Calculations on Sn on Hf's site next to W on Hf's site in monoclinic HfO2 (P21/c) (charge +1, spin 1/2, about C1 symmetry, nucleus: Hf with 7 O at 2.04 to 2.29 Å, 3.42 Å from the atom with the most spin) with HSE06 hybrid DFT yield a net spin within the atom's Voronoi cell of 0.005 electrons and an integrated d spin density inside the atomic PAW sphere of 0.004 electrons.

Calculations on an In atom (with a share of the trapped electrons; neighbours O at 2.12, 2.15, 2.22 and 2.25 Å; nearest metal Ga at 2.64 Å; 3.7 Å from the defect) at interstitial H (charge -1; as a hydroxyl; nearest metals Ga at 2.4 Å, Ga at 2.5 Å, Ga at 2.8 Å, In at 2.9 Å and In at 3.2 Å) in amorphous In-Ga mixed oxide with a molar In-to-Ga ratio of 1:2 with r2SCAN ΔSCF (remark: not checked against measurements; a learned potential made the glass; metals trap two of the electrons, and in HSE06 such forms are almost never as stable as charge +1; includes a lasting rearrangement of the glass; without the cell's charged background, about 0.2 eV higher per unit of positive charge) yield a ΔEB(In 3d) with respect to the pristine-film In average of -0.43 eV.

Calculations on a Ga atom (bonded to 4 O; 3.85 Å from the defect) at interstitial H (charge +1; as a hydroxyl; nearest metals Ga at 2.4 Å, Ga at 2.4 Å, Ga at 2.8 Å, Ga at 3.0 Å and Ga at 3.3 Å) in amorphous Ga₂O₃ with HSE06 on r2SCAN geometries (remark: such values missed their lab check; a learned potential made the glass) yield a ⁷¹Ga NMR quadrupolar coupling parameter C_Q of -9.2 MHz.

With r2SCAN meta-GGA, we obtain for the Moᵢ defect in Ta₄N₅ (I4/m) a net Bader charge of molybdenum of 1.21 e, a Mo magnetic moment of 0.64 μ_B, a defect relaxation volume of 6.0 Å^3 and a minimum Mo-N distance of 2.21 angstrom.

With r2SCAN+rVV10, we obtain for a surface Ir atom (bonded to 9 Ir, and to C of the adsorbate; 0.2 Å above the adsorbate-free surface's top heavy atom; one of 3 alike) beside intact adsorbed Co(CO)3(NO) on pristine iridium (111) substrate (coverage = 0.98/nm2) (remark: at best metastable, as a reacted form is lower) a lower end of the Ir–Ir bond-length range of 2.69 angstrom, a longest Ir–Ir bond length of 2.85 angstrom and an iridium–carbon bond distance to the adsorbate of 1.91 angstrom.

Calculations on an O vacancy with added H and OH near the interface of SiO2 on Si0.5Ge0.5(001) strained to Si (z = 0.3 Å into Si₀.₅Ge₀.₅, with z = 0 at interface 1) with r2SCAN meta-GGA (remark: one site in one model; a lower structure may be missing; not checked against measurements) yield an energy of the passivation reaction with H₂ and O₂ molecules as atom reservoirs, Fermi level at the mid-gap of Si₀.₅Ge₀.₅, exothermic < 0 of -3.89 eV and a passivation reaction energy (negative if exothermic) from H2O (Fermi level at mid-gap of Si0.5Ge0.5) of -1.40 eV.

With r2SCAN on r2SCAN+rVV10 geometries, we obtain for a Br atom (bonded to 3 Cu of the surface; one of 2 alike) of reacted GaBr3 (split into BrGa (on Cu) and 2 × Br (on Cu)) on pristine copper (111) substrate (coverage = 1.14/nm2) (remark: other products may be lower) a Q_Bader of Br (ground state) of -0.44 e, an atoms-in-molecules (AIM) charge on Br with the core vacancy present and its charge counted of 0.03 e and an adsorbate Bader electron gain in the core-hole state (overstates charge transfer) of 0.61.

With PBEsol on rescaled r2SCAN geometries, we obtain for Ar bound to the Ru vacancy in Ru₂Al₃ (I4/mmm) (Ar coordinated by 9 Al and 5 Ru) (remark: not checked against measurements; the small cell strains the interstitial, raising its energy) a binding energy of interstitial argon to the vacancy excluding ZPE (positive for attraction) of 4.88 eV and an Ar–vacancy binding energy (relative to interstitial Ar, positive for attraction, with r2SCAN ZPE correction) of 4.90 eV.

With rev-vdW-DF2, we obtain for AlH(CH₃)_ad on the Al₃Sc(111) facet terminated by both Al and Sc and already bearing I adatoms at an areal density of 5.2 nm⁻² (lateral cell area: 1.16 nm²) a shortest Al(adsorbate)–Al(surface) bond length of 2.65 angstrom, a shortest Al–Sc bond length between adsorbate and surface of 3.20 angstrom, a shortest H–Al bond length between adsorbate and surface of 1.75 angstrom, an aluminum–carbon bond length in the adsorbate of 1.96 angstrom, a carbon–hydrogen bond length in the adsorbate of 1.10 angstrom and an aluminum–hydrogen bond length in the adsorbate of 1.75 angstrom.

With RPBE on r2SCAN geometries, we obtain for vacancy-assisted indium migration in V₂N (divanadium nitride) (P-31m) (replacing vanadium, with a vanadium-site vacancy as its partner) (remark: not checked against measurements; activation energies built on it missed their lab check) an Em along [001] of 3.01 eV, an upper-bound activation energy for migration in three dimensions of 3.02 eV and a peak energy of the highest impurity–vacancy exchange step, measured from the most strongly bound impurity–vacancy pair of 2.97 eV.

With r2SCAN+rVV10, we obtain for polar o-HfO₂ co-doped on the cation sublattice with La (6.25%) and Nb (6.25%) ((001) thin film, in-plane biaxial strain +2%, one Hf₂₈La₂Nb₂O₆₄ quasirandom supercell, homogeneous ferroelectric switching along the polar/spacer layer-exchange path) a mean anion displacement relative to the cations of 0.505 angstrom and an effective charge per anion over the polarization reversal path of -1.87 e.

Calculations on the gas-phase ligand exchange Pt(CH3)3Cp + Zn(C2H5)2 → Pt(C2H5)(CH3)2Cp + Zn(C2H5)(CH3) with ωB97M-V//ωB97X-D3(BJ) (remark: not checked against measurements; DFT didn't confirm the whole path; part of the path wasn't followed, so the barrier may be higher) yield a ΔHTS (298 K, singlet, step 2 of 2, vs. separated reactants) of 100.2 kJ/mol.

With HISS, we obtain for the (P_Si–V_Si) defect complex in zinc-blende Si₀.₅Ge₀.₅ (atomically ordered alloy, net magnetization 1 μB/cell (q = 0), 2 μB/cell (q = -1)) (remark: the spin is unsure; the same atoms are lower as another defect; this method missed its lab check) an acceptor level (-1/0) above Ev of 0.72 eV and an acceptor level (-1/0) below Ec of 0.63 eV.

With PBEsol on HSE06 geometries, we obtain for the (As_C–Cᵢ) defect complex in cubic diamond (carbon) (charge +2, spin 1/2, about Cs symmetry, nucleus: C with 4 C at 1.52 to 1.55 Å, 2.29 Å from the atom with the most spin, mean of 2 alike) an isotropic HFCC for ¹³C of 26.4 MHz, a dipolar ¹³C hyperfine coupling constant T (A∥ = a_iso + 2T) of 5.03 MHz and a net spin within the atom's Voronoi cell of 0.037 electrons.

With HSE06 hybrid DFT, we obtain for substitutional Zn on an Al site near the amorphous Al₂O₃/amorphous InGaZn₄O₇ interface (d = 5.1 Å from interface 2 into a-Al₂O₃, local coordination 5 × O) (remark: one site in one model; includes a wider rearrangement of the stack; involves a charge at which the stack's own anions bond to each other; not converged with the cell's size; this method missed its lab check) an Et − Ev (+1/-1), a-InGaZn₄O₇ of 1.63 eV, an EC − Et (+1/-1, a-InGaZn₄O₇) of 0.84 eV, an Et − Ev (+1/-1), a-Al₂O₃ of 1.44 eV and an EC − Et (+1/-1, a-Al₂O₃) of 3.99 eV.

With r2SCAN meta-GGA, we obtain for a Zn atom (bonded to 4 O and 1 H; to 4 O without the defect; 1.87 Å from the defect) at an O vacancy with one H 2.5 Å away (charge -1; as H on metal; the missing O was bonded to 2 Ga and 2 Zn; the metals nearest to the vacant site are Zn at 1.6 Å, Ga at 2.1 Å, Ga at 2.2 Å, Zn at 2.4 Å and Ga at 3.6 Å) in amorphous Ga-Zn mixed oxide with a molar Ga-to-Zn ratio of 2:1 (remark: not checked against measurements; a learned potential made the glass; metals trap two of the electrons; without the cell's charged background, about 0.2 eV higher per unit of positive charge; with the core hole its sign may differ) an initial-state contribution to the Zn 1s binding energy shift from the average over Zn atoms in the defect-free film of -0.49 eV and a Zn 1s binding energy shift in the initial-state approximation, relative to the same atom without the defect of -0.22 eV.